First-principles data

When trigonal CaYNi2As2 in P-3m1 is calculated with DFT-HSE06, the calculated band gap is 0.00 eV.

When monoclinic Ag2MgSiS3Se in Cm is calculated with DFT-r2SCAN, the energy of formation is -0.74 eV per atom.

We ran PET-OMat-S (machine-learned potential) on tetragonal CuIn2PSe2 in I-4m2 and found that its volume is 25.7 Å³ per atom.

We ran DFT-HSE06 on tetragonal ordered Hf1.5Ti0.5Rh in P4mm (remark: without LO-TO splitting) and found that its top optical phonon is 271 cm⁻¹.

When tetragonal Cs2HgGeSe4 in I-42m is calculated with DFT-PBEsol, the volume is 31.6 Å³ per atom.

When KCaYF6 in P-6 is calculated with DFT-r2SCAN, the mean electron mass is 0.78 electron masses.

We ran DFT-HSE06 on AgAl4 in I4/m and found that its density of states within about 0.2 eV of the Fermi level is 0.290 states/eV per atom.

We ran r2SCANh on orthorhombic RbHS in Cmcm (at the lattice parameters of KHS) and found that its calculated smallest direct gap is 4.461 eV.